Computed values

Q: What does r2SCAN+D4 give for AgBiI4 [P2/c]?
A: The E_exfol is 10.1 meV Å⁻².

Q: What does r2SCAN+rVV10 give for Co2Al3Te8 [P-3m1]?
A: The E_exfol is 19.5 meV Å⁻².

Q: What does r2SCAN+rVV10 give for V14SiCH3Se28 [P3]?
A: The E_exfol is 10.4 meV Å⁻².

Q: What does r2SCAN+U+rVV10 give for MnCr2O8 [P-3]?
A: The E_exfol is 18.5 meV Å⁻².

Q: What does r2SCAN+rVV10 give for In2Se3 [R3m]?
A: The E_exfol is 20.3 meV Å⁻² and the non-dispersion part of the exfoliation energy is 6.6 meV Å⁻².

Q: What does vdW-DF3-opt2 give for 3R-NbS2?
A: The E_exfol is 26.2 meV Å⁻².

Q: What does r2SCAN+rVV10 give for Bi2Ge2S5 [P-3m1]?
A: The E_exfol is 17.9 meV Å⁻².

Task: estimate the r2SCAN+rVV10 result for Li5Ta24Se49 [P3m1].
Answer: E_exfol 16.2 meV Å⁻²